{"compound": "(001) CdSb-type zinc monoarsenide surface", "method": "r2SCAN+rVV10", "surface energy per unit area [J m-2]": 0.71}